Simulation summary

[PBE0-D3(BJ)] gaseous [BH2(vinyl)]2: d_min(B-H), central atom to ligand = 1.195 Å, longest B–H coordination distance at the B center = 1.321 Å, d_B-C (central atom-ligand bond) = 1.554 Å, central B atomic charge from intrinsic atomic orbitals = -0.12 e, net atomic charge of the central boron atom by Bader partitioning = 1.87 e, M···M distance (M = central atom) = 1.773 Å
[ωB97X-D3(BJ)] gaseous BH3(SMe2)⁺, doublet, cation of: (dimethyl sulfide)trihydridoboron: center-to-ligand d_min(B–H) = 1.183 Å, longest B–H distance from the central atom to a ligand = 1.272 Å, B–S distance = 1.854 Å, smallest angle subtended at boron by two bonded hydrogen atoms = 56 deg, largest H–B–H bond angle = 121 deg, smallest angle between B–H and B–S bonds at the same B atom = 113 deg